Within PET-OMAD-S (machine-learned potential), Ru2Si (C2/m, monoclinic) is found to have a cell volume per atom of 12.8 Å^3/atom. Within GGA-PBEsol, Sn2PbS3(11-20) surface (P-3m1, trigonal) (4.1-Å-thick slab) is found to have a calculated direct band gap of 1.548 eV.